Computed values

crystal & system & theory & remark & ¹⁷O quadrupole coupling constant (C_Q) [MHz] \\
\hline
InGaZnO4 (amorphous, quench rate = 3 K/ps) & O atom (bonded to 1 In and 1 Ga at 1.78 to 2.04 Å), melt-quench model no. 8, without defects & r2SCAN with semicore states & such values missed their lab check; a learned potential made the glass & -4.29 \\